Simulation summary

When a freestanding sheet of ordered GaTe0.125Se0.375S0.5 is calculated with vdW-DF (remark: doubtful), the IP is 5.9 eV.
We ran r²SCAN on the (110) surface of cubic K2SiF6 (Fm-3m) (5.8 Å film) and found that its IP is 8.7 eV.
We ran r²SCAN on a (001) film of PbS (about 15 Å thick) and found that its IP is 4.2 eV.
When ordered In0.5Al0.5N(11-20) surface (P3m1) (5.0-Å-thick slab) is calculated with PBEsol, the IP is 5.2 eV.